DFT results

compound; symmetry; theory; cell volume per atom [Å³ per atom]
LiCuMg3Ni3O8; C2/m, #12; r2SCAN+U; 9.0